DFT results

HSE06+D3 run on alpha-ZrI2 in P21/m, #11, two-dimensional (2D) nanosheet, 1 layer finished: average nearest-neighbour interatomic distance = 2.919 Å, height difference Δz between the highest and lowest atoms = 4.378 Å, lattice constant a = 3.720 Å, unit cell dimension b = 6.850 Å